DFT results

| compound | case | theory | remark | q_Bader of the reacting Cu atom at the transition state [e] | q_Bader of the reacting Ru atom at the transition state [e] | q_Bader of the reacting C atom at the transition state [e] |
|---|---|---|---|---|---|---|
| clean Cu(111) | reaction Ru(tmm)(CO)3 → Ru(tmm)(CO)2* + CO* (Ru(tmm)(CO)3 = tricarbonyl(trimethylenemethane)ruthenium) at a full inhibitor layer of butanoic acid (bound by nPrCOOH → C4H7O2* + ½ H2; 6.1 per nm²), 1.48 nm² of surface per supercell | r²SCAN+rVV10 | a surface atom is drawn up, over an unknown barrier; an unconfirmed saddle; the inhibitors move aside, over an unknown barrier | 0.57 | 0.72 | 0.90 |